First-principles data

formula; system; method; remark; ΔWF upon coating [eV]
clean Pt(111) single-crystal surface; ordered monolayer of the phosphonic acid C11H25O3P (R-PO(OH)2 → RPO3H* + ½ H2, R = undecyl), 5 molecules per nm², 1 per cell; r2SCAN+rVV10 on rev-vdW-DF2 geometries; "this kind of calculation missed its lab check; such changes were mostly too negative; includes a rearrangement of the surface"; -2.22